According to rev-vdW-DF2, a two-dimensional structure of ReCu₂Br₆ (R3̄, No. 148) (1-layer slab) has an avg. NN distance rNN of 2.390 Å, a thickness between the outermost atoms of 2.994 Å and an a of 6.588 Å. According to HSE06 hybrid DFT, the (10-10) surface of HgZnSe2 (P63mc) (7.2 Å film) has an EA of 4.30 eV. According to DFT (PBEsol), a neutral In interstitial in Cu2InGaO4 (P-3m1) (32-atom cell) has a displacement d_max of the most displaced host atom of 0.772 Å. According to HSE06@PBE, NaRbF₂(110) surface (P4/mmm, No. 123) (7.9 Å thick film) has a computed Eg of 6.33 eV.